DFT results

At the rSCAN level, W4Mo3 (#42) (uniaxial strain ∥ [010]: -1%) shows a volume of 15.8 Å³ per atom.
According to PBE+D3, ordered In0.5AlGa0.5O3 (#146) ((0001) plane strained biaxially by +2%) has an energy relative to the unstrained cell of 11.03 meV/atom and a mean in-plane stress, positive in tension of 8.630 GPa.